Simulation summary

Formula  Case  Functional  Remark  Result
Co(iPr-dad) adsorbed on Co/Si-terminated CoSi2(110)  iPr-dad: 1,4-diisopropyl-1,4-diazabutadiene  rev-vdW-DF2  -  minimum adsorbate–surface N–Co distance 1.98 Å
atomic N on Co(0001)-(1×1)-H (H in fcc hollows)  at an adsorbate coverage of 1.19 per square nanometre  vdW-DF2  at best metastable, as a reacted form is lower in r2SCAN+rVV10  shortest N-Co bond length between adsorbate and surface 1.79 Å